Calculated properties

Within PW6B95-D3(BJ)//ωB97X-D3(BJ), the gas-phase reaction HfCl4 + Si(OH)(CH3)(OSiH3)2 → Hf(OSi(CH3)(OSiH3)2)Cl3 + HCl (second reactant: a molecular model of a silanol beside a methyl; surface modeled: a low-k organosilicate) (remark: not checked against measurements; the saddle lies below the separated products; another of the model's groups binds in the highest saddle, which may lie too low) is found to have a ΔH‡ (298 K, singlet path, vs. separated reactants) of -33.2 kJ mol⁻¹.
Within B2GP-PLYP-D3(BJ)//ωB97X-D3(BJ), the gas-phase ion-pair formation e⁻ + WO2(OMe) → WO(OMe)⁺ + O⁻ + e⁻ (remark: not checked against measurements; a ground state's spin is unsure) is found to have a 0 K thermochemical threshold energy of 13.61 eV.
Within r2SCAN ΔSCF, C on O's site in beta-Ga2O3 (C2/m) (charge 0, on the O site with 3 Ga at 1.84 to 1.94 Å, atom: Ga with 5 O at 1.96 to 2.21 Å and 1 C at 1.97 Å, 2.0 Å from the defect) (remark: such values missed their lab check, which had only other elements) is found to have a Ga 2p binding energy shift with respect to the corresponding site in the pristine bulk of -0.48 eV, a ΔEB(Ga 2p) relative to the perfect-crystal Ga site average of -0.53 eV, an initial-state Ga 2p binding-energy shift with respect to the corresponding site in the pristine crystal of -0.24 eV and a ΔEB(Ga 2p) due to final-state effects (vs. the same site in the pristine host) of -0.24 eV.
Within PBEsol + Landauer transport, P on the Al site at the Σ3 (111)[1-10] symmetric tilt grain boundary of CsCl-type NiAl (solute coverage of 3.52 nm⁻²) (remark: the same calculation in r2SCAN missed its lab check on pure metals' clean boundaries; may not be converged) is found to have a change in specific resistance relative to the clean grain boundary of 0.223 fΩ m², an areal resistance of 0.903 fΩ m², an electron reflection coefficient R (mean) of 49.5 % and a specific Landauer conductance (per unit area) of 0.5479 ×10¹⁵ S/m².
germanium segregated at the Cu(111)∥Ru(0001) coincidence interface (one solute atom per 0.72 nm², with Ru strained -2.7% and -2.7% to fit a 13:12 surface-cell match at 16.1° rotation) was studied in r2SCAN (remark: not checked against measurements; an idealized interface, with no sites tried inside the Ru; the conductor would break within itself first), where its free-surface segregation energy in copper, solute on the Cu fracture surface, referenced to a bulk substitutional site (negative if bound) equals -0.83 eV.
Within ωB97M-V//ωB97X-D3(BJ), the gas-phase dissociative electron attachment e⁻ + Si(tBu)Cl3 → Si(tBu)Cl2 + Cl⁻ (remark: not checked against measurements) is found to have a 0 K thermochemical threshold energy of 1.30 eV.
Within HSE06 on r2SCAN geometries, an In atom (bonded to 6 O; 3.45 Å from the defect) at interstitial H (charge +1; as a hydroxyl; nearest metals In at 2.4 Å, In at 2.6 Å, In at 2.8 Å, In at 2.9 Å and In at 3.4 Å) in amorphous In-Ga-Zn oxide (In:Ga:Zn = 3:1:2) (remark: such values missed their lab check, which had only other elements; a learned potential made the glass) is found to have a ¹¹⁵In C_Q of 212 MHz.
EtOH adsorbed on β-Si3N4(0001) with 6.0 OH and 6.0 NH per nm² (undissociated, 0.67 molecules/nm²) was studied in CCSD(T)-corrected RPA+rSE//r2SCAN+rVV10 (remark: not checked against measurements; the surface is metastable, as it has a lower form), where its adsorption energy E_ads (negative = exothermic) equals -0.70 eV.